Computed values

Compound & Space group & System & Method & Remark & Isotropic ¹¹⁹Sn hyperfine coupling constant A$_{iso}$ [MHz] & Axial component b of the tin-119 hyperfine tensor (A∥ = A$_{iso}$ + 2b) [MHz] \\
\hline
rutile SnO2 & P42/mnm & Al on Sn's site next to In on Sn's site, charge -1, spin 1/2, about Cs symmetry, nucleus: Sn with 6 O at 2.06 to 2.10 Å, 3.56 Å from the atom with the most spin & DD-PBE0 on HSE06 geometries & the isotropic part lacks core polarization & 22.4 & -0.45 \\